Computed values

PdPtGe [P63mc] by MACE-MPA-0 (machine-learned potential) -> ΔHf -0.5 eV per atom
ErCuGe [P63/mmc] by r2SCAN -> magnetic moment 1.0 μB per atom
CuNiO2 [R-3m] by PBEsol -> average DOS within approximately ±0.2 eV of the Fermi level 0.542 states/eV per atom, ⟨vF⟩ 2.188 10⁵ m/s, spin polarization near the Fermi level 78.95 %, largest atomic spin magnetic moment 0.743 Bohr magnetons
Ba4Ag8SnBiAs6 [I-42m] by r2SCAN -> average DOS within approximately ±0.4 eV of the Fermi level 0.310 states/eV per atom